First-principles data

Ce-substituted α-Ga₂O₃ (R-3c) ([Ce] = 2.6×10²¹ cm⁻³, 6.25% of Ga sites), periodic dopants in charge state q = 0, undoped lattice parameters from r2SCAN, w/o SOC
functional: TASK on r2SCAN geometries
remark: not checked against measurements; dopant states pin the Fermi level, so the carrier count is an estimate
shift of the conduction band edge on doping (aligned at the host's cores): 0.225 eV
spectral weight kept by the conduction band edge: 78 %
share of the conduction band edge on Ce: 4.6 %
spin splitting of the conduction band edge (minority minus majority): 0.028 eV

corundum (Al₂O₃), vacancy–hafnium defect pair (Va_Al–Hf_Al), charge +2, spin 2, about C1 symmetry, nucleus: Al with 6 O at 1.82 to 1.95 Å, 1.95 Å from the atom with the most spin, mean of 2 alike
functional: HSE06
remark: the ground state is unsure
quadrupole coupling eQVzz/h of ²⁷Al: -3.05 MHz
field-gradient asymmetry η: 0.86
net spin on the atom (in its Voronoi cell): -0.009 electrons
net s spin on the atom (in its PAW sphere): -0.004 electrons
net p spin on the atom (in its PAW sphere): -0.007 electrons
net d spin on the atom (in its PAW sphere): -0.001 electrons

Ge at the Rh(111)/α-quartz SiO₂(0001) coincidence interface with O-terminated SiO₂, solute coverage 1 atom per 0.81 nm², 13:4 coincidence cell, 13.9° rotation, SiO₂ strained -1.5% and -1.5%
functional: RPBE
remark: the same calculation in r2SCAN missed its lab check; an idealized interface, with no sites tried inside the SiO2; may depend strongly on the coverage; the fracture surfaces are metastable; the bare oxygen-rich face may have a lower form
Rice-Wang change in the work of separation per solute atom (negative if embrittling) (solute on the Rh fracture surface): -0.60 eV

zircon-type ZrSiO₄, vacancy–phosphorus defect pair (Va_Zr–P_Si), charge -1, C1 symmetry, local vibrational mode: the 3rd highest of 3 found about its light atoms, in a phonon gap
functional: RPBE at r2SCAN's lattice
remark: its lab check passed, but had no case like this
harmonic wavenumber: 699 cm-1

Co2PdTa4Se12 [C2/m], r2SCAN structure, axes b < a < c
functional: HSE06 + Boltzmann transport with a constant mean free path
remark: not checked against measurements; without dispersion, so weakly bound layers or chains may lie too far apart; its Fermi surface is small, so slight doping could change this greatly; this method found a gap on its coarse mesh, which may be false
transverse orbital magnetoresistance Δρ/ρ (averaged over three axes, with field times mean free path at 100 T nm): 6.3 %
transverse orbital magnetoresistance Δρ/ρ (averaged over three axes, with field times mean free path at 1000 T nm): 200 %
longitudinal orbital magnetoresistance Δρ/ρ (averaged over three axes, with field times mean free path at 100 T nm): 2.1 %
longitudinal orbital magnetoresistance Δρ/ρ (averaged over three axes, with field times mean free path at 1000 T nm): 38 %

a single W adatom on bare CoSi2(111), ending in a Si-Co-Si trilayer
functional: r2SCAN+rVV10
remark: this method missed its lab check on barriers
hopping diffusion barrier in the easiest direction: 2.979 eV

amorphous Ga-Zn oxide (Ga:Zn = 1:1), O atom (bonded to 1 Ga and 2 Zn; 3.87 Å from the defect) at an O vacancy holding two H (charge +2; as one H on metal and a hydroxyl; the missing O was bonded to 1 Ga and 2 Zn; nearest metals Ga at 1.7 Å, Zn at 2.1 Å, Zn at 2.1 Å, Zn at 2.9 Å and Zn at 3.8 Å)
functional: LAK on r2SCAN geometries
remark: such values missed their lab check; a learned potential made the glass
quadrupole coupling C_Q of ¹⁷O: 4.87 MHz

monoclinic HfO₂, scandium–carbon defect pair (Sc_Hf–C_O), charge 0, spin 1/2, on the O site with 3 Hf at a mean 2.08 Å, about C1 symmetry, nucleus: Sc with 6 O at 2.11 to 2.22 Å and 1 C at 2.29 Å, part of the defect, 2.29 Å from the atom with the most spin
functional: DD-PBE0 on HSE06 geometries
net spin on the atom (in its Voronoi cell): 0.011 electrons

aqueous conversion of [La(C2HO4)(H2O)7]²⁺ (capped square antiprismatic, singlet, ligand bound by 2 carboxyl O, protonated at carboxyl O) to [La(C2HO4)(H2O)6]²⁺ (dodecahedral, singlet, ligand bound by 2 carboxyl O, protonated at carboxyl O), balanced by liquid water; ligand, in any protonation state: oxalate
functional: r2SCAN-D4/SMD//B3LYP-D4 with no outer waters
remark: not checked against measurements
standard Gibbs energy change at 25 °C: 1.4 kJ/mol

SiO₂ on a 4H-SiC(112̄0) substrate, Si atom (bonded to 3 O at 1.62 to 1.64 Å and 1 Si at 2.52 Å; 1.4 Å from the defect's centre; 3.1 Å into the amorphous SiO2 from the interface) at an O vacancy (charge 0; 2.2 Å into the amorphous SiO2 from the interface) in a stack
functional: PBEsol ΔSCF on HSE06 geometries
remark: atoms' shifts narrowly missed their lab check; one small model of the interface; the frozen core made Si's shifts 12% too large in test molecules
core-level Si 2p binding-energy shift (relative to the same atom without the defect): -0.60 eV
initial-state part of the Si 2p shift (relative to the same atom without the defect): 0.10 eV
final-state (screening) part of the Si 2p shift (relative to the same atom without the defect): -0.70 eV

amorphous HfO2 between TiN(001) electrodes, N atom (bonded to 4 Ti at 2.05 to 2.12 Å and 1 Hf at 2.17 Å; 2.2 Å from the defect's centre; in the electrode's outer plane) at a Ti vacancy (in the electrode's outer plane) in a stack
functional: PBEsol ΔSCF on r2SCAN geometries
remark: atoms' shifts narrowly missed their lab check; one small model of the interface; the stack has a lower, rebuilt form
core-level N 1s binding-energy shift (relative to the same atom without the defect): -0.72 eV
initial-state part of the N 1s shift (relative to the same atom without the defect): -0.67 eV
final-state (screening) part of the N 1s shift (relative to the same atom without the defect): -0.05 eV

bare tetragonal SrTiO3(001), TiO2-ended, recoil ejection of Sr from the surface, kick along the outward normal to the Sr atom, which has 12 Sr-O bonds to the surface and lies 1.85 Å below the highest atom, 1.21 nm² cell at 0 K
functional: r2SCAN+rVV10 on r2SCAN geometries
remark: not checked against measurements
frozen-atom removal energy (to take neutral Sr far away with every atom frozen): 11.31 eV